Computed values

formula & system & functional & remark & result \\
\hline
a-In–Ga–Zn–O with cation ratio In:Ga:Zn = 1:1:4 & O atom (bonded to 3 In and 1 Zn; 3.06 Å from the defect) at an O vacancy (charge +2; the missing O was bonded to 2 In and 2 Zn; nearest metals Zn at 2.4 Å, In at 2.4 Å, In at 2.4 Å, Zn at 2.9 Å and Zn at 3.4 Å) & r2SCAN & not checked against measurements; a learned potential made the glass; without the cell's charged background, about 0.2 eV higher per unit of positive charge; with the core hole its sign may differ & initial-state O 1s binding-energy shift (relative to its element's mean in the defect-free film) 0.17 eV; initial-state O 1s binding-energy shift (relative to the same atom without the defect) 0.45 eV \\
non-crystalline In2O3 & O atom (bonded to 4 In; 3.96 Å from the defect) at an O vacancy (charge +2; the missing O was bonded to 4 In; nearest metals In at 1.9 Å, In at 2.3 Å, In at 2.6 Å, In at 2.8 Å and In at 3.0 Å) & r2SCAN & not checked against measurements; a learned potential made the glass; without the cell's charged background, about 0.2 eV higher per unit of positive charge; with the core hole its sign may differ & initial-state O 1s binding-energy shift (relative to its element's mean in the defect-free film) 0.66 eV; initial-state O 1s binding-energy shift (relative to the same atom without the defect) 0.15 eV \\
a-InGaZnO4 model prepared by cooling at 3 K/ps & O atom (bonded to 2 In and 2 Ga; 3.16 Å from the defect) at interstitial H (charge -1; as a hydroxyl; nearest metals Ga at 2.4 Å, Ga at 2.5 Å, Zn at 2.5 Å, Ga at 2.6 Å and In at 2.7 Å) & r2SCAN & not checked against measurements; a learned potential made the glass; metals trap two of the electrons, and in HSE06 such forms are almost never as stable as charge +1; includes a lasting rearrangement of the glass; without the cell's charged background, about 0.2 eV higher per unit of positive charge; with the core hole its sign may differ & initial-state O 1s binding-energy shift (relative to its element's mean in the defect-free film) -0.11 eV; initial-state O 1s binding-energy shift (relative to the same atom without the defect) 0.15 eV \\
a-In-Zn-O (cation ratio In:Zn = 1:3) & O atom (bonded to 1 In and 3 Zn; 3.37 Å from the defect) at interstitial H (charge +1; as a hydroxyl; nearest metals Zn at 2.4 Å, Zn at 2.5 Å, Zn at 2.5 Å, Zn at 2.5 Å and In at 2.6 Å) & r2SCAN & not checked against measurements; a learned potential made the glass; without the cell's charged background, about 0.2 eV higher per unit of positive charge; with the core hole its sign may differ & initial-state O 1s binding-energy shift (relative to its element's mean in the defect-free film) 0.15 eV; initial-state O 1s binding-energy shift (relative to the same atom without the defect) 0.01 eV \\
a-In–Ga–Zn–O with cation ratio In:Ga:Zn = 4:1:1 & O atom (of a hydroxyl; neighbours In at 2.12 Å (which has 6 O), In at 2.27 Å (4 O), In at 2.48 Å (6 O); H at 0.987 Å; 0.99 Å from the defect) at interstitial H (charge -1; as a hydroxyl; nearest metals In at 2.3 Å, Zn at 2.4 Å, In at 2.5 Å, Zn at 2.5 Å and In at 2.7 Å) & r2SCAN & not checked against measurements; a learned potential made the glass; it may ionize in a larger cell; metals trap two of the electrons, and in HSE06 such forms are almost never as stable as charge +1; without the cell's charged background, about 0.2 eV higher per unit of positive charge; with the core hole its sign may differ & initial-state O 1s binding-energy shift (relative to its element's mean in the defect-free film) 0.43 eV; initial-state O 1s binding-energy shift (relative to the same atom without the defect) 0.55 eV \\
a-In-Zn-O (cation ratio In:Zn = 5:1) & O atom (bonded to 2 In and 1 Zn; 2.77 Å from the defect) at an O vacancy holding one H (charge +1; as H on metal; the missing O was bonded to 1 In and 2 Zn; nearest metals In at 1.8 Å, Zn at 2.1 Å, Zn at 2.7 Å, In at 3.6 Å and In at 3.6 Å) & r2SCAN & not checked against measurements; a learned potential made the glass; without the cell's charged background, about 0.2 eV higher per unit of positive charge; with the core hole its sign may differ & initial-state O 1s binding-energy shift (relative to its element's mean in the defect-free film) -0.36 eV; initial-state O 1s binding-energy shift (relative to the same atom without the defect) 0.04 eV \\
a-In-Zn-O (cation ratio In:Zn = 1:1) & O atom (bonded to 2 In and 2 Zn; 3.85 Å from the defect) at interstitial H (charge -1; as H on metal; nearest metals Zn at 1.7 Å, In at 1.8 Å, Zn at 2.5 Å, In at 2.8 Å and Zn at 3.3 Å) & r2SCAN & not checked against measurements; a learned potential made the glass; usually not the lowest form at this charge; without the cell's charged background, about 0.2 eV higher per unit of positive charge; with the core hole its sign may differ & initial-state O 1s binding-energy shift (relative to its element's mean in the defect-free film) -0.21 eV; initial-state O 1s binding-energy shift (relative to the same atom without the defect) 0.07 eV \\
a-In–Ga–Zn–O with cation ratio In:Ga:Zn = 1:1:2 & O atom (bonded to 2 In and 2 Ga; 3.09 Å from the defect) at an O vacancy holding one H (charge -1; as H on metal; the missing O was bonded to 2 Ga and 1 Zn; nearest metals In at 1.8 Å, Zn at 2.1 Å, Ga at 2.7 Å, In at 3.0 Å and Ga at 3.1 Å) & r2SCAN & not checked against measurements; a learned potential made the glass; it may ionize in a larger cell; metals trap two of the electrons, and in HSE06 such forms are almost never as stable as charge +1; without the cell's charged background, about 0.2 eV higher per unit of positive charge; with the core hole its sign may differ & initial-state O 1s binding-energy shift (relative to its element's mean in the defect-free film) 0.13 eV; initial-state O 1s binding-energy shift (relative to the same atom without the defect) -0.40 eV \\
amorphous In-Ga-Zn oxide (In:Ga:Zn = 4:2:3) & O atom (neighbours In at 2.10 Å (which has 5 O), Zn at 2.13 Å (4 O), In at 2.13 Å (6 O), In at 2.17 Å (5 O)), defect-free, quenched sample 3 & r2SCAN & not checked against measurements; a learned potential made the glass & initial-state O 1s binding-energy shift (relative to its element's mean in the defect-free film) 0.14 eV \\
amorphous In-Ga-Zn oxide (In:Ga:Zn = 3:1:2) & O atom (bonded to 3 In; 3.32 Å from the defect) at interstitial H (charge +1; as a hydroxyl; nearest metals In at 2.6 Å, In at 2.6 Å, In at 2.7 Å, Ga at 2.8 Å and Ga at 2.9 Å) & r2SCAN & not checked against measurements; a learned potential made the glass; without the cell's charged background, about 0.2 eV higher per unit of positive charge; with the core hole its sign may differ & initial-state O 1s binding-energy shift (relative to its element's mean in the defect-free film) 0.09 eV; initial-state O 1s binding-energy shift (relative to the same atom without the defect) 0.20 eV \\
amorphous Ga-Zn oxide (Ga:Zn = 1:5) & O atom (of a hydroxyl; neighbours Zn at 1.99 Å (which has 4 O), Zn at 2.09 Å (4 O), Zn at 2.10 Å (4 O); H at 0.968 Å; 0.97 Å from the defect) at interstitial H (charge +1; as a hydroxyl; nearest metals Zn at 2.4 Å, Zn at 2.6 Å, Zn at 2.6 Å, Zn at 3.0 Å and Ga at 3.0 Å) & r2SCAN & not checked against measurements; a learned potential made the glass; without the cell's charged background, about 0.2 eV higher per unit of positive charge; with the core hole its sign may differ & initial-state O 1s binding-energy shift (relative to its element's mean in the defect-free film) 1.23 eV; initial-state O 1s binding-energy shift (relative to the same atom without the defect) 2.17 eV \\
a-In-Zn-O (cation ratio In:Zn = 1:2) & O atom (bonded to 4 Zn; 2.90 Å from the defect) at interstitial H (charge +1; as a hydroxyl; nearest metals Zn at 2.4 Å, Zn at 2.6 Å, Zn at 2.6 Å, In at 2.7 Å and Zn at 2.8 Å) & r2SCAN & not checked against measurements; a learned potential made the glass; without the cell's charged background, about 0.2 eV higher per unit of positive charge; with the core hole its sign may differ & initial-state O 1s binding-energy shift (relative to its element's mean in the defect-free film) 0.24 eV; initial-state O 1s binding-energy shift (relative to the same atom without the defect) 0.12 eV \\
a-In–Ga–Zn–O with cation ratio In:Ga:Zn = 1:3:6 & O atom (bonded to 2 Ga and 1 Zn; 3.32 Å from the defect) at an O vacancy (charge 0; the missing O was bonded to 1 In and 2 Zn; nearest metals Zn at 1.6 Å, Zn at 1.7 Å, In at 1.9 Å, Zn at 3.0 Å and Zn at 3.0 Å) & r2SCAN & not checked against measurements; a learned potential made the glass; with the core hole its sign may differ & initial-state O 1s binding-energy shift (relative to its element's mean in the defect-free film) 0.19 eV; initial-state O 1s binding-energy shift (relative to the same atom without the defect) 0.02 eV \\
a-In-Ga-O (cation ratio In:Ga = 1:1) & O atom (bonded to 1 In and 3 Ga; 3.61 Å from the defect) at interstitial H (charge -1; as a hydroxyl; nearest metals In at 2.4 Å, In at 2.5 Å, Ga at 2.8 Å, In at 2.9 Å and In at 3.0 Å) & r2SCAN & not checked against measurements; a learned potential made the glass; it may ionize in a larger cell; metals trap two of the electrons, and in HSE06 such forms are almost never as stable as charge +1; includes a lasting rearrangement of the glass; without the cell's charged background, about 0.2 eV higher per unit of positive charge; with the core hole its sign may differ & initial-state O 1s binding-energy shift (relative to its element's mean in the defect-free film) 0.24 eV; initial-state O 1s binding-energy shift (relative to the same atom without the defect) -0.34 eV \\
a-In–Ga–Zn–O with cation ratio In:Ga:Zn = 2:1:2 & O atom (bonded to 2 In and 2 Zn; 3.28 Å from the defect) at interstitial H (charge -1; as H on metal; nearest metals Ga at 1.7 Å, In at 1.9 Å, In at 3.0 Å, Ga at 3.0 Å and In at 3.2 Å) & r2SCAN & not checked against measurements; a learned potential made the glass; usually not the lowest form at this charge; without the cell's charged background, about 0.2 eV higher per unit of positive charge; with the core hole its sign may differ & initial-state O 1s binding-energy shift (relative to its element's mean in the defect-free film) 0.45 eV; initial-state O 1s binding-energy shift (relative to the same atom without the defect) -0.03 eV \\
a-In–Ga–Zn–O with cation ratio In:Ga:Zn = 5:1:6 & O atom (bonded to 2 In and 2 Zn; to 1 In and 2 Zn without the defect; 3.79 Å from the defect) at an O vacancy holding one H (charge +1; as H on metal; the missing O was bonded to 2 In and 2 Zn; nearest metals Zn at 2.0 Å, In at 2.3 Å, Zn at 2.4 Å, In at 2.5 Å and Zn at 2.9 Å) & r2SCAN & not checked against measurements; a learned potential made the glass; without the cell's charged background, about 0.2 eV higher per unit of positive charge; with the core hole its sign may differ & initial-state O 1s binding-energy shift (relative to its element's mean in the defect-free film) 0.10 eV; initial-state O 1s binding-energy shift (relative to the same atom without the defect) 0.27 eV \\
amorphous In-Ga-Zn oxide (In:Ga:Zn = 5:1:3) & O atom (bonded to 2 In and 2 Zn; 3.02 Å from the defect) at an O vacancy holding one H (charge -1; as H on metal; the missing O was bonded to 3 In and 1 Zn; nearest metals In at 1.9 Å, Zn at 2.3 Å, In at 2.3 Å, In at 2.5 Å and In at 3.7 Å) & r2SCAN & not checked against measurements; a learned potential made the glass; it may ionize in a larger cell; metals trap two of the electrons, and in HSE06 such forms are almost never as stable as charge +1; without the cell's charged background, about 0.2 eV higher per unit of positive charge; with the core hole its sign may differ & initial-state O 1s binding-energy shift (relative to its element's mean in the defect-free film) -0.34 eV; initial-state O 1s binding-energy shift (relative to the same atom without the defect) -0.02 eV \\
a-In–Ga–Zn–O with cation ratio In:Ga:Zn = 2:3:1 & O atom (of a hydroxyl; neighbours Ga at 2.01 Å (which has 5 O), Zn at 2.05 Å (5 O), Ga at 2.14 Å (5 O); H at 1.000 Å; 1.0 Å from the defect) at interstitial H (charge -1; as a hydroxyl; nearest metals Zn at 2.5 Å, Ga at 2.5 Å, Ga at 2.6 Å, Ga at 2.8 Å and Ga at 3.2 Å) & r2SCAN & not checked against measurements; a learned potential made the glass; metals trap two of the electrons, and in HSE06 such forms are almost never as stable as charge +1; without the cell's charged background, about 0.2 eV higher per unit of positive charge; with the core hole its sign may differ & initial-state O 1s binding-energy shift (relative to its element's mean in the defect-free film) 0.77 eV; initial-state O 1s binding-energy shift (relative to the same atom without the defect) 1.19 eV \\
a-In–Ga–Zn–O with cation ratio In:Ga:Zn = 2:1:1 & O atom (bonded to 2 In, 1 Ga and 1 Zn; to 1 In, 1 Ga and 1 Zn without the defect; 2.77 Å from the defect) at an O vacancy (charge +2; the missing O was bonded to 1 In and 2 Ga; nearest metals Ga at 2.3 Å, In at 2.5 Å, Ga at 2.6 Å, In at 3.1 Å and In at 3.6 Å) & r2SCAN & not checked against measurements; a learned potential made the glass; without the cell's charged background, about 0.2 eV higher per unit of positive charge; with the core hole its sign may differ & initial-state O 1s binding-energy shift (relative to its element's mean in the defect-free film) -0.13 eV; initial-state O 1s binding-energy shift (relative to the same atom without the defect) -0.11 eV \\
non-crystalline Ga2O3 & O atom (bonded to 3 Ga; 3.29 Å from the defect) at an O vacancy (charge +2; the missing O was bonded to 3 Ga; nearest metals Ga at 2.3 Å, Ga at 2.4 Å, Ga at 2.7 Å, Ga at 3.0 Å and Ga at 3.3 Å) & r2SCAN & not checked against measurements; a learned potential made the glass; without the cell's charged background, about 0.2 eV higher per unit of positive charge; with the core hole its sign may differ & initial-state O 1s binding-energy shift (relative to its element's mean in the defect-free film) 0.30 eV; initial-state O 1s binding-energy shift (relative to the same atom without the defect) 0.16 eV \\
a-In–Ga–Zn–O with cation ratio In:Ga:Zn = 10:1:1 & O atom (bonded to 4 In; 3.33 Å from the defect) at an O vacancy (charge +2; the missing O was bonded to 3 In; nearest metals In at 2.1 Å, In at 2.3 Å, In at 2.5 Å, In at 2.9 Å and In at 3.4 Å) & r2SCAN & not checked against measurements; a learned potential made the glass; without the cell's charged background, about 0.2 eV higher per unit of positive charge; with the core hole its sign may differ & initial-state O 1s binding-energy shift (relative to its element's mean in the defect-free film) 0.55 eV; initial-state O 1s binding-energy shift (relative to the same atom without the defect) 0.11 eV \\
a-In–Ga–Zn–O with cation ratio In:Ga:Zn = 1:3:2 & O atom (bonded to 1 In, 1 Ga and 1 Zn; 3.20 Å from the defect) at interstitial H (charge -1; as a hydroxyl; nearest metals Ga at 2.4 Å, Ga at 2.5 Å, Zn at 2.6 Å, Zn at 2.7 Å and In at 2.8 Å) & r2SCAN & not checked against measurements; a learned potential made the glass; metals trap two of the electrons, and in HSE06 such forms are almost never as stable as charge +1; without the cell's charged background, about 0.2 eV higher per unit of positive charge; with the core hole its sign may differ & initial-state O 1s binding-energy shift (relative to its element's mean in the defect-free film) -0.47 eV; initial-state O 1s binding-energy shift (relative to the same atom without the defect) 0.14 eV \\
a-In-Ga-O (cation ratio In:Ga = 2:1) & O atom (bonded to 2 In and 1 Ga; 2.64 Å from the defect) at interstitial H (charge -1; as H on metal; nearest metals In at 1.9 Å, In at 1.9 Å, Ga at 2.5 Å, Ga at 2.6 Å and In at 3.2 Å) & r2SCAN & not checked against measurements; a learned potential made the glass; usually not the lowest form at this charge; includes a lasting rearrangement of the glass; without the cell's charged background, about 0.2 eV higher per unit of positive charge; with the core hole its sign may differ & initial-state O 1s binding-energy shift (relative to its element's mean in the defect-free film) 0.23 eV; initial-state O 1s binding-energy shift (relative to the same atom without the defect) -0.27 eV \\
a-In-Zn-O (cation ratio In:Zn = 1:5) & O atom (of a hydroxyl; neighbours Zn at 2.01 Å (which has 4 O), Zn at 2.08 Å (5 O), In at 2.25 Å (5 O); H at 0.991 Å; 0.99 Å from the defect) at interstitial H (charge +1; as a hydroxyl; nearest metals Zn at 2.4 Å, In at 2.8 Å, Zn at 2.8 Å, Zn at 2.8 Å and In at 2.9 Å) & r2SCAN & not checked against measurements; a learned potential made the glass; includes a lasting rearrangement of the glass; without the cell's charged background, about 0.2 eV higher per unit of positive charge; with the core hole its sign may differ & initial-state O 1s binding-energy shift (relative to its element's mean in the defect-free film) 0.77 eV; initial-state O 1s binding-energy shift (relative to the same atom without the defect) 0.50 eV \\